DFT results

Task: estimate the r²SCAN+rVV10 result for hexagonal Br2FrRa2Sb (space group P63/mmc, no. 194).
Answer: magnetic moment 0.0 Bohr magnetons per atom

Q: What does r2SCAN give for orthorhombic N3TcTh2 (space group Immm, no. 71)?
A: The magnetic moment is 0.0 Bohr magnetons per atom.

Q: What does r2SCAN give for orthorhombic BiK2Pt (space group Amm2, no. 38)?
A: The magnetic moment is 0.1 Bohr magnetons per atom.

Q: What does HSE06 give for trigonal Cu3S2Tl (space group P-3m1, no. 164)?
A: The magnetic moment is 0.0 Bohr magnetons per atom.

Q: What does r²SCAN+rVV10 give for orthorhombic AlAs2Rb3 (space group Ibam, no. 72)?
A: The magnetic moment is 0.0 Bohr magnetons per atom.

Task: estimate the r2SCAN result for GdMoO3 (space group Pnma).
Answer: magnetic moment 0.0 Bohr magnetons per atom

Task: estimate the r2SCAN result for cubic CuMnRhSb (space group F-43m, no. 216).
Answer: magnetic moment 1.0 Bohr magnetons per atom

Q: What does r²SCAN+rVV10 give for TiMn4Ga2Sn (space group I4/mmm)?
A: The magnetic moment is 1.5 Bohr magnetons per atom.

Q: What does r2SCAN give for YRh2O6 (space group P-31m) (remark: the magnetic order is undecided)?
A: The magnetic moment is 0.0 Bohr magnetons per atom.

Task: estimate the r2SCAN result for orthorhombic ordered Ba1.5Sr0.5SnO4 (space group Amm2, no. 38).
Answer: magnetic moment 0.0 Bohr magnetons per atom

Task: estimate the PBE result for orthorhombic Hg3Rb2Te4 (space group Ibam, no. 72).
Answer: magnetic moment 0.0 Bohr magnetons per atom

Q: What does PBE give for rhombohedral CaCl2La2P2 (space group R-3m, no. 166)?
A: The magnetic moment is 0.0 Bohr magnetons per atom.